DFT-PBEsol predicts that Rh (501) (space group No. 225) (non-reconstructed, misoriented from the (100) plane) (remark: not checked against measurements) has a work function of 5.0 eV. In experiments on Rh (Fm-3m), the work function is 4.98 eV (thermionic emission). optB88-vdW//rev-vdW-DF2 gives oxygen atom transfer from adsorbed CuO(Me-amd) to the Cu(111) surface leaving adsorbed Cu(Me-amd) (Me-amd: N,N'-dimethylacetamidinate) (remark: the same calculation in rev-vdW-DF2 missed its lab check) an activation barrier from the adsorbed reactant of 0.76 eV. transition-state theory on HSE06-D3(BJ)//r2SCAN+rVV10 predicts that the reaction O-[C3H9Si]* + Hf(NMe2)4 → O-Hf(NMe2)3* + [C3H9Si]NMe2 (Hf(NMe2)4 = tetrakis(dimethylamido)hafnium) at a full inhibitor layer of (dimethylamino)trimethylsilane (bound by SiMe3(NMe2) + H* → SiC3H9* + C2H7N; 2.7 per nm²), less one molecule per cell, on amorphous WO3 slab with a surface OH density of 4.1 per nm², modeling the native oxide on tungsten (lateral cell area 1.46 nm², under 10 Pa of gas) (remark: not checked against measurements; from a constrained structure, not a true saddle; one patch of a glass that a learned potential made; the constraint may raise the top; with estimated vibrations) has a log10 of the rate constant of the reaction from the adsorbed state in s⁻¹ (250 °C) of -17.4. CCSD(T)//ωB97X-D3(BJ) gives the gas-phase dissociative electron attachment e⁻ + GaMe2Br → GaMeBr⁻ + CH3 (remark: not checked against measurements) a thermochemical threshold energy at 0 K of 1.18 eV. ωB97M-V//ωB97X-D3(BJ) gives the gas-phase DEA reaction CF3CH2CF3 + e⁻ → CF3CH2CF2 + F⁻ (parent molecule: 1,1,1,3,3,3-hexafluoropropane) (remark: not checked against measurements) a thermochemical threshold energy at 0 K of 2.06 eV. r2SCAN on r2SCAN+rVV10 geometries predicts that a head-to-tail 90° (101) domain wall in tetragonal PbTiO3 containing a substitutional Ta_Ti defect (+1 charge state, defect on the (0.5, 0.5, 0.5) site of the nonpolar parent phase's unit cell, one defect for every 89 Å² of wall) (remark: not checked against measurements; the periodic cell distorts the wall's potential step; uncorrected for its images' field, which can attract the wall) has a binding energy to the wall (positive if they attract) of 0.089 eV and a size of its energy difference between the two domains of 0.002 eV. ωB97X-D3(BJ) predicts that gaseous SnCl3(dmae)⁻ (doublet, anion of: trichloro(2-dimethylaminoethoxo)tin) has a zero-point energy of 4.038 eV. DFT (LDA) gives Si:HfO2 in the antipolar Pbca phase, 3.12 cation% Si (relaxed lattice parameters and positions (zero stress), one Hf31SiO64 SQS, no configurational averaging) (remark: not checked against measurements) an energy relative to the polar Pca21 phase of -6.4 meV per formula unit. r2SCAN ΔSCF on r2SCAN+rVV10 geometries predicts that a surface Hf atom (bonded to 5 O, and to F of the adsorbate; 1.1 Å below the adsorbate-free surface's top heavy atom) beside reacted F2 (split into 2 × F (on Hf)) on bare monoclinic HfO2(-111) (coverage 0.76 per nm²) (remark: its lab check passed, but had no case like this; other products may be lower; less sure for a transition metal in a compound) has a core-level Hf 4f7/2 binding-energy shift (relative to the substrate's own line) of 0.23 eV, an initial-state part of the Hf 4f7/2 shift (relative to the substrate's own line) of 0.01 eV and a final-state (screening) part of the Hf 4f7/2 shift (relative to the substrate's own line) of 0.22 eV. DFT (LDA) gives perovskite CaTiO3 with 1 Ga for Ti and 1 F for O in 8 formula units (lowest arrangement found, stress-free, space group P1, pseudocubic axes a ≤ b ≤ c, single domain at 0 K and fixed strain) (remark: the same calculation in r2SCAN+rVV10 missed its lab check; functionals disagree on how polar it is; the cell is polar, so this may be a frozen ferroelectric's response; r2SCAN+rVV10 overestimates undoped CaTiO3's permittivity) a mean static permittivity of 135, a static permittivity along a of 85.5, a static permittivity along b of 118 and a static permittivity along c of 201. ωB97M-V//ωB97X-D3(BJ) predicts that the gas-phase dissociative electron attachment e⁻ + nPrSH → CH3CH2CH2S + H⁻ (parent molecule: 1-propanethiol) (remark: not checked against measurements) has a thermochemical threshold energy at 0 K of 2.90 eV. r2SCAN+rVV10 gives tricarbonyl(1,3-cyclohexadiene)ruthenium adsorbed on bare Ru(0001) (associative (non-dissociative) adsorption at 0.99 nm⁻²) (remark: at best metastable, as a reacted form is lower in r2SCAN+rVV10) a deformation energy of the surface of 0.69 eV, a deformation energy of the adsorbate of 2.86 eV, an interaction energy of the deformed adsorbate and surface of -7.79 eV and a nonlocal dispersion term of the adsorption energy of -1.09 eV.